Simulation summary

HSE06 with spin-orbit coupling where it matters, averaged at 300 K, over all directions run on tetragonal Cd₂SnSiP₄ [No. 82] finished: avg. m_h* at the HSE06 level = 0.60 mₑ